Simulation summary

Crystal  Theory  Remark  Result
TiW(100) [Fd3̄m] [bcc (100)] deposited on Sr₄As₂O(001) [I4/mmm]  r2SCAN+rVV10 with HSE06 band edges  this method failed a lab check: a barrier's change between two metals on one substrate  barrier height ΦBn -0.03 eV; barrier height ΦBp 1.78 eV
AlAs(100) [F4̄3m] with a ZrO₂(001) [P4₂/nmc] overlayer  r2SCAN+rVV10  -  separation work 1.48 J/m^2; shortest nearest-neighbor distance across the interface 1.78 Å; interface dipole potential step ΔV -1.59 eV
Al(001)/CoSi₂(110) interface  r2SCAN+rVV10  -  interfacial separation 1.94 Å
Pmmn CuTe(001) on I-42d AgGaS2(110)  r2SCAN+rVV10 with HSE06 band edges  this method failed a lab check: a barrier's change between two metals on one substrate  barrier height ΦBn 0.53 eV; barrier height ΦBp 1.74 eV